## orthorhombic As2Se3 (P21212)
r2SCAN+D4 results
bulk modulus: 14 GPa
experiment: As2Se3 (amorphous): bulk modulus 14.038 GPa (298 K, isothermal, ultrasonic interferometry)

## orthorhombic Zn2(NH2)F3 (Pmmn)
derived from HSE06, and from the study of self-trapping (r2SCAN+rVV10, with the carrier's self-interaction removed), with any spin-orbit correction results
calculated separation of the self-trapped hole level from the CBM (any SOC correction included in the gap): 3.05 eV

## monoclinic Ag18TcOI4F16 (P2/m)
r²SCAN results
mean atomic volume: 17.4 Å³ per atom

## tetragonal Fe4Pt3Au(100) surface (P4/mmm)
r²SCAN results
surface energy per unit area: 1.91 J m-2

## monoclinic RbZr4Cl5 (P2/c)
r2SCAN+rVV10 results
enthalpy of formation: -1.70 eV atom⁻¹

## tetragonal Pb9TiO11 (P4)
r2SCAN+rVV10 results
bulk modulus: 34 GPa

## SrTi3O7 (P21/m)
HSE06 results
calculated minimum direct band gap: 4.83 eV
calculated band gap including spin-orbit coupling: 4.60 eV

## orthorhombic Lu2W2O9 (Cmc21)
r²SCAN results
bulk modulus: 120 GPa

## hexagonal Nb8Sn3C6 (P-6m2)
r2SCAN+rVV10 results
calculated band-gap energy: 0.00 eV

## rhombohedral LaY3ON3 (R3m)
r2SCAN+rVV10 results
mean atomic volume: 15.2 Å³ per atom

## orthorhombic NiGeAs(110) surface (Pmn21), ISPIN = 1
r²SCAN results
work function Φ: 4.80 eV

## LiPbGaF6 (P-31c)
DD-r2SCANH with spin-orbit coupling results
calculated band-gap energy: 8.27 eV

## double perovskite Sr2YRuO6
HSE06 results
calculated minimum direct band gap: 2.56 eV

## KPdNb7O19 (Pc), (100) surface
r²SCAN results
remark: may be polar
surface energy per unit area: 0.94 J m-2

## cubic Ac3S4(332) surface (I-43d)
r²SCAN results
surface energy per unit area: 0.68 J m-2

## SrCu2GeSe2S2 (P3121)
r²SCAN results
bulk modulus: 58 GPa

## orthorhombic Cs2AgNbS4 (Fddd)
HSE06 results
calculated band-gap energy: 3.18 eV

## orthorhombic Sr7Cu24CdO32 (Cmmm)
r2SCAN+U results
G: 43 GPa
Young's modulus (Y): 112 GPa

## Sr2NiF6 (P-3), ion: F, by: vacancy, directions: 1
a search for hops corrected in HSE06 (with a learned potential, which alone relaxed some or all structures) results
HSE06 hybrid-functional diffusion barrier of fluorine vacancies along the easiest route: 0.11 eV

## orthorhombic CoB(010) surface (Cmcm)
r²SCAN results
work function Φ: 4.73 eV

## tetragonal CaCo2Pt2(101) surface (I4/mmm)
r²SCAN results
work function Φ: 2.87 eV

## orthorhombic Zn9O8(OH)F(100) surface (Pnma)
r2SCAN+rVV10 results
ionization energy (IE) calculated with a semilocal XC functional: 8.13 eV
depth of the conduction band minimum below the vacuum level in semilocal DFT: 6.78 eV

## monoclinic Li4Sr3CaGa3AlN8 (Pm)
DD-RSH-CAM with spin-orbit coupling results
calculated band-gap energy: 3.90 eV

## rhombohedral Ca3Sn2Te4 (R-3m)
r²SCAN results
ρ: 4.55 g/cm³
E_hull (compound itself excluded from the hull): 63 meV/atom
cohesive energy Ec: 3.70 eV atom⁻¹